Computed values

[r2SCAN on r2SCAN+rVV10 geometries] Si2N2O in the amorphous state, reaction Si-N + CH3OH → Si-OCH3 + H-N of one molecule with one Si-N bond, at one 1.74 Å bond picked for a low product, with the attacked Si bonded to 1 O and 3 N, and the leaving N to 3 Si at angles of 115° and 121° to the bond (remark: barely checked against measurements; a learned potential made the glass; other bonds change too; probably about 0.2 eV too low, to judge by coupled cluster on molecules; includes the molecule's move from another atom, where it may react more easily; the attacked bond doesn't fully break): activation barrier (from the molecule's lowest state beside the bond) = 1.69 eV
[RPBE//r2SCAN+rVV10] clean TaC(100) slab, etch step HF(g) → F (on 1 Ta) + H (on 1 C) (HF breaking its H-F bond), 1.29 nm² cell (remark: not checked against measurements): activation barrier (from the adsorbed state) = 0.09 eV, transition-state energy (relative to the separated reactants) = -0.02 eV, reverse barrier = 0.83 eV
[RPBE//r2SCAN+rVV10] silanol-terminated SiO2(101) in the α-cristobalite structure, α_OH = 4.9 OH/nm² (single silanols only), reaction Fe(CO)5 → Fe(CO)4* + CO (neutral ligand's displacement), 1.63 nm² cell (remark: not checked against measurements): activation barrier (from the adsorbed state) = 1.58 eV, transition-state energy (relative to the separated reactants) = 1.87 eV, reverse barrier (from the adsorbed products) = 0.14 eV, overall barrier (largest rise from any state to a later one, desorption included) = 1.87 eV
[rev-vdW-DF2//r2SCAN+rVV10] β-Si3N4(0001) with 6.0 × 10^14 cm⁻² NH2 and 6.0 × 10^14 cm⁻² NH, etch step (*N)2SiF2 + HF(g) + NH3(g) → (*N)SiF3 + *NH + NH3(g) (HF breaking the Si-N back bond, with NH3 as the proton's relay; once the site has reacted with 1 HF; the site also has a dative bond to *NH2), 1.50 nm² cell (remark: r2SCAN+rVV10 missed its lab check on barriers): activation barrier (from the adsorbed state) = 1.52 eV, transition-state energy (relative to the separated reactants) = 0.16 eV, reverse barrier (from the adsorbed products) = 1.00 eV